ωB97M-V//r2SCAN+rVV10 predicts that the reaction Zr* + 4 F* + 3 Zn(C2H5)2(g) → Zr vacancy + ZrF(C2H5)3(g) + 3 ZnF(C2H5)(g) at a top Zr atom (originally bonded to 6 F) on β-ZrF₄ (1̄11) surface (1.80 nm² cell) (remark: r2SCAN+rVV10 missed its lab check on which materials etch) has an overall energy of reaction per atom etched of 6.48 eV.
r2SCAN+rVV10 gives the reaction Mg* + 2 F* + CH3CN(g) → Mg vacancy + MgF2(CH3CN)(g) at a top Mg atom (originally bonded to 5 F) on (110) MgF₂ (1.58 nm² cell) (remark: not checked against measurements) an overall energy of reaction per atom etched of 5.11 eV.
RPBE//r2SCAN+rVV10 gives the etch reaction ZnF2(s) + 2 CH3COOH(g) → Zn(CH3COO)2(g) + 2 HF(g) of bulk ZnF₂ crystal in P42/mnm (remark: only r2SCAN+rVV10 has a lab check's verdict) an overall energy of reaction per atom etched of 1.08 eV.
rev-vdW-DF2//r2SCAN+rVV10 gives the reaction Mn* + 2 Cl* + CNCH3(g) → Mn vacancy + MnCl2(CNCH3)(g) at a top Mn atom (originally bonded to 5 Cl) on MnCl2(10-14) (1.58 nm² cell) (remark: not checked against measurements) an overall energy of reaction per atom etched of 1.36 eV.
rev-vdW-DF2//r2SCAN+rVV10 gives the etch reaction LaF3(s) + CF3COOH(g) → LaF2(CF3COO)(g) + HF(g) of bulk LaF3 in P-3c1 (remark: only r2SCAN+rVV10 has a lab check's verdict) an overall energy of reaction per atom etched of 3.72 eV.
rev-vdW-DF2//r2SCAN+rVV10 gives the reaction Zr* + 4 F* + H2(g) → Zr vacancy + ZrHF3(g) + HF(g) at a top Zr atom (originally bonded to 6 F) on amorphous ZrF₄ model (1.39 nm² cell) (remark: r2SCAN+rVV10 missed its lab check on which materials etch; one site of one small amorphous model) an overall energy of reaction per atom etched of 4.59 eV.
HSE06-D3(BJ)//r2SCAN+rVV10 predicts that the reaction Pb* + 2 F* + 2 pyridine(g) → Pb vacancy + PbF2(py)2(g) (py = pyridine) at a top Pb atom (originally bonded to 7 F) on β-PbF₂ (111) surface (1.35 nm² cell) (remark: not checked against measurements; the vacancy's form may be peculiar to r2SCAN+rVV10) has an overall energy of reaction per atom etched of 1.72 eV.
RPBE//r2SCAN+rVV10 predicts that the reaction La* + 3 Cl* + dmpe(g) → La vacancy + LaCl3(dmpe)(g) (dmpe = 1,2-bis(dimethylphosphino)ethane) at a top La atom (originally bonded to 8 Cl) on LaCl3(10-10) (1.96 nm² cell) (remark: not checked against measurements) has an overall energy of reaction per atom etched of 0.93 eV.
RPBE//r2SCAN+rVV10 predicts that the reaction Al* + 3 F* + 3 H(Me2amd)(g) → Al vacancy + Al(Me2amd)3(g) + 3 HF(g) (Me2amd = N,N'-dimethylacetamidinate) at a top Al atom (originally bonded to 5 F) on α-AlF₃(112̄0) surface (1.39 nm² cell) (remark: r2SCAN+rVV10 missed its lab check on which materials etch) has an overall energy of reaction per atom etched of 3.79 eV.
RPBE//r2SCAN+rVV10 gives the etch reaction CuCl(s) + 2 SMe2(g) → CuCl(SMe2)2(g) of bulk CuCl crystal in F-43m (remark: only r2SCAN+rVV10 has a lab check's verdict) an overall energy of reaction per atom etched of -0.43 eV.
rev-vdW-DF2//r2SCAN+rVV10 predicts that the reaction Zn* + 2 Cl* + 2 HI(g) → Zn vacancy + ZnI2(g) + 2 HCl(g) at a top Zn atom (originally bonded to 4 Cl) on (100) facet of δ-ZnCl₂ (1.82 nm² cell) (remark: r2SCAN+rVV10 missed its lab check on which materials etch) has an overall energy of reaction per atom etched of 1.73 eV.
ωB97M-V//r2SCAN+rVV10 predicts that the reaction Hf* + 4 F* + 4 Zn(C2H5)2(g) → Hf vacancy + Hf(C2H5)4(g) + 4 ZnF(C2H5)(g) at a top Hf atom (originally bonded to 6 F; already out on the surface, 6.3 Å from its lattice site) on fluorinated monoclinic HfO2(-111), with 18.3 F per nm² (in a rebuilt form of the surface, 1.31 nm² cell) (remark: r2SCAN+rVV10 missed its lab check on which materials etch; the surface has many rebuilt forms, and lower ones may exist; the surface is metastable, as it has a lower form) has an overall energy of reaction per atom etched of 7.49 eV.
HSE06-D3(BJ)//r2SCAN+rVV10 predicts that the etch reaction SnF4(s) + 2 HCOOH(g) → SnF2(HCOO)2(g) + 2 HF(g) of bulk SnF4 in I4/mmm (remark: only r2SCAN+rVV10 has a lab check's verdict) has an overall energy of reaction per atom etched of 1.30 eV.
HSE06-D3(BJ)//r2SCAN+rVV10 predicts that the reaction Ca* + 2 HCl(g) + 2 CO(g) → Ca vacancy holding 2 H + CaCl2(CO)2(g) at a top Ca atom (originally bonded to 5 O) on bare (100) facet of CaO (1.37 nm² cell) (remark: not checked against measurements) has an overall energy of reaction per atom etched of -0.47 eV.
r2SCAN+rVV10 predicts that the reaction Ni* + 2 Cl* + 2 CH3COOH(g) → Ni vacancy + Ni(CH3COO)2(g) + 2 HCl(g) at a top Ni atom (originally bonded to 5 Cl) on (101̄4) NiCl₂ (1.44 nm² cell) (remark: this method missed its lab check on which materials etch; a structure isn't fully relaxed; another spin state is close in energy) has an overall energy of reaction per atom etched of 3.59 eV.
rev-vdW-DF2//r2SCAN+rVV10 predicts that the reaction In* + 3 F* + 3 iPrOH(g) → In vacancy + In(OiPr)3(g) + 3 HF(g) at a top In atom (originally bonded to 6 F) on (011̄2) InF₃ (1.17 nm² cell) (remark: r2SCAN+rVV10 missed its lab check on which materials etch) has an overall energy of reaction per atom etched of 4.99 eV.
HSE06-D3(BJ)//r2SCAN+rVV10 gives the reaction Co* + 2 Cl* + H2(g) → CoHCl(g) + HCl(g) at the added Co atom (originally bonded to 4 Cl) on CoCl₂(101̄4) with an extra CoCl₂ formula unit (1.49 nm² cell) (remark: r2SCAN+rVV10 missed its lab check on which materials etch; a structure isn't fully relaxed) an overall energy of reaction per atom etched of 3.01 eV.
rev-vdW-DF2//r2SCAN+rVV10 gives the reaction La* + 3 HCl(g) + PMe3(g) → La vacancy holding 3 H + LaCl3(PMe3)(g) at a top La atom (originally bonded to 6 O) on bare hexagonal La2O3(0001) (1.20 nm² cell) (remark: not checked against measurements) an overall energy of reaction per atom etched of -2.06 eV.
RPBE//r2SCAN+rVV10 gives the reaction Cd* + 2 F* + 2 HI(g) → Cd vacancy + CdI2(g) + 2 HF(g) at a top Cd atom (originally bonded to 7 F) on CdF2(111) (1.50 nm² cell) (remark: r2SCAN+rVV10 missed its lab check on which materials etch) an overall energy of reaction per atom etched of 0.09 eV.
HSE06-D3(BJ)//r2SCAN+rVV10 gives the reaction Ni* + 2 HCl(g) + NH3(g) → Ni vacancy holding 2 H + NiCl2(NH3)(g) at a top Ni atom (originally bonded to 5 O) on bare (100) facet of NiO (1.38 nm² cell) (remark: not checked against measurements) an overall energy of reaction per atom etched of -0.56 eV.
HSE06-D3(BJ)//r2SCAN+rVV10 predicts that the etch reaction 1/2 Cu2O(s) + HCl(g) + NH3(g) → CuCl(NH3)(g) + 0.5 H2O(g) of bulk Cu₂O crystal in Pn-3m (remark: only r2SCAN+rVV10 has a lab check's verdict) has an overall energy of reaction per atom etched of -0.27 eV.